triclinic ordered GeSe0.25S0.75 in #2, La_Ge defect, chemically ordered alloy, 2i site, 3 S neighbors, mean bond length 2.44 Å by DD-RSH-CAM -> shortest La–S bond length, q = +1 2.86 angstrom, magnitude of the La displacement from its lattice site for defect charge +1 0.56 angstrom